{"compound": "O adatom on the Ir(111) surface with an initial CH areal density of 5.8 nm⁻²", "system": "cell cross-section 1.03 nm^2", "method": "rev-vdW-DF2", "shortest bond from adsorbate O to surface Ir [Å]": 2.07}